We ran r²SCAN on a Ga atom (with a share of the trapped electrons; neighbours O at 1.89, 1.90 and 1.97 Å; nearest metal Zn at 2.47 Å; 3.17 Å from the defect) at interstitial H (charge -1; as a hydroxyl; nearest metals Zn at 2.5 Å, Ga at 2.5 Å, Zn at 2.6 Å, Zn at 2.7 Å and Zn at 3.0 Å) in amorphous Ga-Zn oxide (Ga:Zn = 1:2) (remark: such values missed their lab check; a learned potential made the glass; metals trap two of the electrons, and in HSE06 such forms are almost never as stable as charge +1; includes a lasting rearrangement of the glass) and found that its quadrupole interaction constant C_Q of the ⁷¹Ga nucleus is -21.9 MHz and its electric-field-gradient (EFG) asymmetry η is 0.40.
We ran LDA on r2SCAN+rVV10 geometries on an MFM capacitor at V = 0 (film: Pca21 Hf0.5Zr0.5O2 (001), both electrodes: TaN (111) with Ta termination) (8 cation planes thick, ordered alloy, rock-salt TaN strained to fit the film, abrupt single-domain model, polarization counted from cubic fluorite, with 1 O removed for each outermost cation at its top interface, polarized away from the top interface) (remark: the same calculation in HSE06 missed its lab check) and found that its conduction-band offset from the electrode Fermi level (P away from the interface) is 1.21 eV, its conduction-band offset from the electrode Fermi level (P toward the interface) is 1.55 eV, its p-type Schottky barrier with polarisation pointing away from the interface is 2.79 eV and its hole Schottky barrier height with polarization pointing toward the interface is 2.45 eV.
When an O atom (bonded to 3 In; 2.33 Å from the defect) at an O vacancy with one H 2.8 Å away (charge -1; as H on metal; the missing O was bonded to 3 In; the metals nearest to the vacant site are In at 1.5 Å, In at 1.9 Å, In at 2.3 Å, In at 2.8 Å and In at 3.4 Å) in amorphous In-Zn oxide (In:Zn = 5:1) is calculated with r²SCAN (remark: not checked against measurements; a learned potential made the glass; metals trap two of the electrons, and in HSE06 such forms are almost never as stable as charge +1; without the cell's charged background, about 0.2 eV higher per unit of positive charge; with the core hole its sign may differ), the initial-state oxygen 1s core-electron binding energy minus its mean value in the film without defects is -0.18 eV and the initial-state ΔBE(O 1s) vs. the same atom without the defect is -0.12 eV.
When Hf(NMe2)4 adsorbed on Pt(111), with a quarter layer of O in fcc hollows (2×2) (coverage 0.94 per nm², reacted: split into HfC8H23N4 (on O and Pt) and H (on Pt), 2 C-H bonds opened and 1 N-H bond formed) is calculated with vdW-DF2 (remark: not checked against measurements; other products may be lower), the adsorption energy of the reacted state relative to the gas-phase molecule (negative if exothermic) is -2.91 eV.
When the reaction SnH3* → SnH2* + H* (decomposition of an adsorbed fragment; the group's H moves to a surface Ge atom that is bonded to its site, and its Sn atom bonds to a surface Ge atom that is bonded to its site) at neighbouring atoms of two dimers in one row (Ge-SnH3 and Ge-H) on Ge(001) 2×1 surface without co-adsorbates (surface cell area 2.56 nm²) is calculated with r2SCAN+rVV10 (remark: this method missed its lab check on barriers; a state with two lone dangling bonds may have a lower, spin-polarized form), the forward reaction barrier, Ea,fwd is 0.26 eV and the energy barrier of the reverse step is 0.47 eV.
We ran HSE06 on r2SCAN+rVV10 geometries on Pca2₁ HfO2 with Al on 12.5% and W on 6.25% of the cation sites (no applied stress, one quasirandom Hf26Al4W2O64 supercell, lowest-energy route found for polarity inversion of 32 f.u., path unconstrained) (remark: not checked against measurements; the path passes a structure below both polar states; its saddle is one of uniform reversal) and found that its energy barrier for polarization reversal is 1.8 meV per formula unit.
When an O vacancy with 2 N in place of 2 O beside it near the interface of amorphous SiO2 on amorphous InGaZnO4 (z = 0.3 Å into amorphous SiO2, with z = 0 at interface 1) is calculated with HSE06 (remark: one site in one model; a metastable level; involves a charge at which two N have bonded as N2 or its anion; the defect moves or rebonds away from this site; includes a wider rearrangement of the stack; an unsure charge correction; this method missed its lab check), the trap energy ET − EV for the +5/+4 transition, with respect to the a-InGaZnO4 valence band is 0.61 eV and the trap energy ET − EV for the +4/+3 transition, with respect to the a-InGaZnO4 valence band is 2.38 eV.
We ran r²SCAN on Si at the Σ9 symmetric tilt boundary with GB plane (221) and tilt axis [1-10] in bcc W (areal solute density 1/0.90 nm⁻²) (remark: only its sign was checked against measurements) and found that its Rice-Wang change in cleavage work per impurity atom (negative when embrittling), impurity left in place on cleavage is 0.39 eV and its ΔW_sep (solute at its as-cleaved surface site) is 0.07 J/m².
We ran HSE06//r2SCAN+rVV10 on initially bare rutile TiO2(110), after replacing 5.2 O per nm² by 2 Br each (1.15 nm² cell) (remark: a rebuilt layer, which a real surface needn't reach; sensitive to the slab's thickness) and found that its energy of the highest occupied electronic state in the slab's upper half, with the vacuum level at zero is -7.95 eV and its lowest empty level of the top half of the slab, measured from vacuum is -5.55 eV.
When gaseous SbMe2(OSiMe3) (name: dimethyl(trimethylsiloxo)antimony) is calculated with ωB97M-V//ωB97X-D3(BJ) (remark: the ion is at best metastable), the weight of Sb-centered 5p orbitals in the relaxed anion's excess-electron orbital is 75 %, the weight of O-centered 2p orbitals in the relaxed anion's excess-electron orbital is 13 %, the excess-electron MO fraction outside the free atoms' occupied AO shells (optimized anion) is 5 % and the r.m.s. radius of the attached electron's orbital in the geometry-optimised anion is 2.2 Å.
When the complex formed by fluorine on the oxygen site and carbon on the oxygen site (F_O–C_O) in corundum (Al2O3) (charge 0, spin 1/2, about C1 symmetry, nucleus: Al with 4 O at 1.79 to 1.98 Å and 1 C at 1.93 Å, 1.93 Å from the atom with the most spin) is calculated with DD-PBE0 on HSE06 geometries (remark: the isotropic part lacks core polarization), the isotropic ²⁷Al HFCC is 36.2 MHz and the ²⁷Al dipolar hyperfine coupling b (A∥ = a_iso + 2b) is 4.96 MHz.
We ran optB88-vdW//rev-vdW-DF2 on Br-precovered Mo(110) (5.3 Br per nm²) with adsorbed (CH3)2NNH2 (1.12 nm² surface supercell) (remark: the same calculation in rev-vdW-DF2 missed its lab check on clean surfaces) and found that its ΔE_ads (negative for stable adsorption) is -1.20 eV and its adsorption energy difference from the bare surface (positive if weaker) is 0.60 eV.
When the etch reaction SrF2(s) + CH3COOH(g) → SrF(CH3COO)(g) + HF(g) of solid SrF2 (Fm-3m) is calculated with r2SCAN+rVV10, the overall ΔE per removed atom is 4.25 eV.
When an O atom (bonded to 1 In and 3 Zn; 2.40 Å from the defect) at an O vacancy (charge +2; the missing O was bonded to 1 In and 2 Zn; nearest metals In at 2.1 Å, Zn at 2.3 Å, Zn at 2.4 Å, Zn at 3.1 Å and Zn at 3.1 Å) in amorphous In-Zn mixed oxide with a molar In-to-Zn ratio of 1:5 is calculated with r²SCAN (remark: not checked against measurements; a learned potential made the glass; without the cell's charged background, about 0.2 eV higher per unit of positive charge; with the core hole its sign may differ), the initial-state oxygen 1s core-electron binding energy minus its mean value in the film without defects is 0.41 eV and the initial-state ΔBE(O 1s) vs. the same atom without the defect is 0.37 eV.
We ran r2SCAN+rVV10 on a polar o-phase (Pca21) HfO2 (001) film with 6 layers of metal ions and vacuum on both sides (polar axis ∥ c, per 1×2 cell of 52 Å²: 2 OH⁻ on the positive face, 2 H⁺ on the negative face, 1 Mg-for-Hf substitutions, 1 O vacancy, with Mg in the surface cation layer at the positive end of the polarization) (remark: not checked against measurements) and found that its mean change on doping in the bond vectors of cation layer 1, counted from the polarization's positive face is 0.39 Å, its mean change on doping in the bond vectors of cation layer 2, counted from the polarization's positive face is 0.17 Å, its mean change on doping in the bond vectors of cation layer 3, counted from the polarization's positive face is 0.04 Å, its mean change on doping in the bond vectors of cation layer 4, counted from the polarization's positive face is 0.01 Å, its mean change on doping in the bond vectors of cation layer 5, counted from the polarization's positive face is 0.01 Å and its mean change on doping in the bond vectors of cation layer 6, counted from the polarization's positive face is 0.00 Å.
We ran collision-limit rate theory on ωB97M-V//ωB97X-D3(BJ) on the metathesis reaction HfH(CH3O)3 + BH3 → HfH2(CH3O)2 + BH2OCH3 in the gas phase (remark: not checked against measurements; no saddle was found, and the real rate may be far lower; the pair may be trapped as a complex) and found that its base-10 logarithm of an upper bound on the probability of reaction per collision (100 °C, high-pressure limit) is -2.4, its base-10 logarithm of an upper bound on the probability of reaction per collision (200 °C, high-pressure limit) is -1.5, its base-10 logarithm of an upper bound on the probability of reaction per collision (300 °C, high-pressure limit) is -1.0 and its base-10 logarithm of an upper bound on the probability of reaction per collision (400 °C, high-pressure limit) is -0.6.